{"compound": "Ta2GaC MAX phase", "space_group": "P63/mmc", "system": "Y substituting for Ta, 1 in 16", "method": "r2SCAN+SOC", "DOS within ~0.4 eV of E_F [states/eV per atom]": 0.330}